compound  case  theory  remark  result
ligand redistribution WO<sub>2</sub>(C<sub>2</sub>H<sub>5</sub>)Cl(g) + Zn(C<sub>2</sub>H<sub>5</sub>)<sub>2</sub>(g) → WO<sub>2</sub>(C<sub>2</sub>H<sub>5</sub>)<sub>2</sub>(g) + Zn(C<sub>2</sub>H<sub>5</sub>)Cl(g)  -  ωB97M-V//ωB97X-D3(BJ)  not checked against measurements; DFT didn't confirm the whole path; the saddle lies below the separated products; part of the path wasn't followed, so the barrier may be higher  enthalpy barrier at 298 K for the singlet channel relative to the free reactants -52.0 kJ mol⁻¹
gas-phase ligand exchange PtH(CH<sub>3</sub>)(cod) + AlH<sub>3</sub> ⟶ PtH<sub>2</sub>(cod) + AlH<sub>2</sub>(CH<sub>3</sub>)  cod: 1,5-cyclooctadiene  PW6B95-D3(BJ)//ωB97X-D3(BJ)  not checked against measurements; one step's saddle wasn't found in DFT  enthalpy of the singlet transition state for step 1 of 2 relative to the separated reactants at 298 K -68.8 kJ mol⁻¹
gas-phase silylation Ni(CH2CHCH2)Cp + Si2Cl6 → Ni(SiCl3)Cp + SiCl3CH2CHCH2  -  PW6B95-D3(BJ)//ωB97X-D3(BJ)  not checked against measurements; a far lower saddle may exist  enthalpy of the singlet transition state for step 1 of 2 relative to the separated reactants at 298 K 113.3 kJ mol⁻¹
gas-phase ligand exchange Cu(P(CH3)3)Cp + Al(CH3)3 → Cu(P(CH3)3)(CH3) + Al(CH3)2Cp  -  r2SCAN-D4//ωB97X-D3(BJ)  not checked against measurements  enthalpy of the singlet transition state for step 1 of 2 relative to the separated reactants at 298 K -30.6 kJ mol⁻¹
gas-phase ligand exchange Ni(CH2CHCH2)Cp + SiH2I2 → NiCpI + SiH2ICH2CHCH2  -  PW6B95-D3(BJ)//ωB97X-D3(BJ)  not checked against measurements; part of the path wasn't followed, so the barrier may be higher  enthalpy of the singlet transition state for step 1 of 2 relative to the separated reactants at 298 K 72.9 kJ mol⁻¹
ligand exchange Ta(N(CH<sub>3</sub>)<sub>2</sub>)5 + SiH<sub>2</sub>Cl<sub>2</sub> → Ta(N(CH<sub>3</sub>)<sub>2</sub>)4Cl + SiH<sub>2</sub>ClN(CH<sub>3</sub>)<sub>2</sub> in the gas phase  -  PW6B95-D3(BJ)//ωB97X-D3(BJ)  not checked against measurements  enthalpy of the singlet transition state for step 2 of 2 relative to the separated reactants at 298 K -29.7 kJ mol⁻¹
the gas-phase oxygen transfer Cu(acac) + N2O → CuO(acac) + N2  acac: acetylacetonate  PBE0-D3(BJ)//ωB97X-D3(BJ)  the same calculation in ωB97M-V missed its lab check on activation energies; a far lower saddle may exist  enthalpy change from the isolated reactants to the transition state of step 2 of 2 on the S = 1 surface at 298 K 77.4 kJ mol⁻¹
gas-phase silylation Rh(Me-amd)(CO)2 + Si2H6 → Rh(SiH3)(CO)2 + SiH3N(C(CH3)(NCH3))(CH3)  Me-amd: N,N'-dimethylacetamidinate  r2SCAN-D4//ωB97X-D3(BJ)  not checked against measurements  enthalpy of the singlet transition state for step 2 of 2 relative to the separated reactants at 298 K -17.2 kJ mol⁻¹